Calculated properties

[r²SCAN] Zr3Cr2Ga6 in Pmmn: Cr–Ga nearest-neighbor distance = 2.58 Å, NN Ga–Ga separation = 2.59 Å, Zr–Ga nearest-neighbor distance = 2.74 Å
[r²SCAN] LiTl2Pu3O12 in R-3m: Pu–O nearest-neighbor distance = 1.79 Å, Li–O nearest-neighbor distance = 2.05 Å, Tl–O nearest-neighbor distance = 3.08 Å
[r2SCAN+rVV10] C18H26N2Se2Sn in C2: H–C nearest-neighbor distance = 1.08 Å, N–C nearest-neighbor distance = 1.34 Å, NN C–C separation = 1.39 Å, C–Se nearest-neighbor distance = 1.89 Å, Sn–C nearest-neighbor distance = 2.23 Å
[r2SCAN+rVV10] ZrTeS in C2/m: Zr–S nearest-neighbor distance = 2.55 Å, Zr–Te nearest-neighbor distance = 2.92 Å
[r2SCAN+rVV10] CsRbMgI4 in P2_1/m: Mg–I nearest-neighbor distance = 2.70 Å, Rb–I nearest-neighbor distance = 3.69 Å, Cs–I nearest-neighbor distance = 3.80 Å
[r2SCAN+U] Mn3Fe2Ti(PO4)6 in P1: P–O nearest-neighbor distance = 1.49 Å, Mn–O nearest-neighbor distance = 1.86 Å, Ti–O nearest-neighbor distance = 1.86 Å, Fe–O nearest-neighbor distance = 2.02 Å
[r2SCAN+rVV10] HS2IO8 in P2_1/c: H–O nearest-neighbor distance = 1.01 Å, S–O nearest-neighbor distance = 1.42 Å, I–O nearest-neighbor distance = 2.01 Å
[r²SCAN] HfFe4Al8 in I4/mmm: NN Fe–Fe separation = 2.47 Å, Fe–Al nearest-neighbor distance = 2.49 Å, Hf–Al nearest-neighbor distance = 2.90 Å
[r²SCAN] BaAgAuGa2 in Imm2: Ag–Ga nearest-neighbor distance = 2.61 Å, Au–Ga nearest-neighbor distance = 2.62 Å, NN Ga–Ga separation = 2.68 Å, Ba–Ag nearest-neighbor distance = 3.47 Å
[r2SCAN+U] Li2FeIn(P2O7)2 in P1: P–O nearest-neighbor distance = 1.51 Å, Li–O nearest-neighbor distance = 1.94 Å, Fe–O nearest-neighbor distance = 1.95 Å, In–O nearest-neighbor distance = 2.11 Å
[r2SCAN+rVV10] Gd2Y2CBr5 in C2/m: Y–C nearest-neighbor distance = 2.40 Å, Gd–C nearest-neighbor distance = 2.53 Å, Y–Br nearest-neighbor distance = 2.85 Å, Gd–Br nearest-neighbor distance = 2.91 Å
[r²SCAN] Sr4Zn3Si in Pmm2: NN Zn–Zn separation = 2.54 Å, Zn–Si nearest-neighbor distance = 2.59 Å, Sr–Zn nearest-neighbor distance = 3.24 Å, Sr–Si nearest-neighbor distance = 3.32 Å
[r2SCAN+rVV10] Rb2NaAgBr4 in Imma: Ag–Br nearest-neighbor distance = 2.96 Å, Na–Br nearest-neighbor distance = 2.99 Å, Rb–Br nearest-neighbor distance = 3.32 Å
[r2SCAN+rVV10] LuScO2I2 in C2/m: Sc–O nearest-neighbor distance = 2.07 Å, Lu–O nearest-neighbor distance = 2.20 Å, Sc–I nearest-neighbor distance = 2.89 Å, Lu–I nearest-neighbor distance = 3.00 Å
[r²SCAN] Ta3Mo5 in Im-3m: NN Mo–Mo separation = 2.77 Å, Ta–Mo nearest-neighbor distance = 2.77 Å
[r²SCAN] Cs-I: NN Cs–Cs separation = 5.43 Å